TiO2 in the rutile structure with Ti partially replaced by Sr and Ta (1 and 2, respectively, in 16 formula units), most favorable arrangement found, P1 symmetry, no external stress / r²SCAN+rVV10 (remark: not checked against measurements; the rutile cell can't hold a distortion that may lower it) / effective coordination number (ECoN) of Ti: 5.6 / maximum Ti displacement from the ideal position: 0.18 Å / mean tantalum–ligand distance: 1.980 Å / shortest Ta bond length: 1.903 Å / effective coordination number (ECoN) of Ta: 5.9 / maximum Ta displacement from the ideal position: 0.09 Å
layered hexagonal (held flat) Al0.67Sc0.33N with Ca on 2.08% of the cation sites and Ti on 2.08% of the cation sites, stress-free, one quasi-random Al30Sc16TiCaN48 cell / r²SCAN+rVV10 / Ti effective coordination number: 4.8 / mean Ti bond length: 2.000 Å / N effective coordination number: 4.5 / mean N bond length: 2.021 Å
Ti-doped zinc-blende ZnO (4.17% of cation sites) with 4.17% compensating cation vacancies, fully relaxed Zn44Ti2O48 supercell, one special quasi-random structure / r²SCAN+rVV10 / Ti effective coordination number: 3.8 / mean Ti bond length: 1.821 Å / Zn effective coordination number: 4.0 / mean Zn bond length: 1.963 Å / O effective coordination number: 3.8 / mean O bond length: 1.953 Å